PdAg3Zn6 (space group P2_1/m) by DFT (r2SCAN) → 4d-projected local density of states at the Fermi level per eV per palladium atom 0.16, 4d-projected local density of states at the Fermi level per eV per silver atom 0.035, 3d-projected local density of states at the Fermi level per eV per zinc atom 0.005
HfNb2Ge (space group Cmcm) by DFT (r2SCAN) → 5d-projected local density of states at the Fermi level per eV per hafnium atom 0.57, 4d-projected local density of states at the Fermi level per eV per niobium atom 0.61, 4s-projected local density of states at the Fermi level per eV per germanium atom 0.009, 4p-projected local density of states at the Fermi level per eV per germanium atom 0.12
NiPd2Se4 (space group C2/m) by DFT (r2SCAN) → 3d-projected local density of states at the Fermi level per eV per nickel atom 0.63, 4d-projected local density of states at the Fermi level per eV per palladium atom 0.36, 4p-projected local density of states at the Fermi level per eV per selenium atom 0.46
La2ZrFe9 (space group R-3m) by DFT (r2SCAN) → 5d-projected local density of states at the Fermi level per eV per lanthanum atom 0.58, 4f-projected local density of states at the Fermi level per eV per lanthanum atom 0.10, 4d-projected local density of states at the Fermi level per eV per zirconium atom 0.78, 3d-projected local density of states at the Fermi level per eV per iron atom 0.61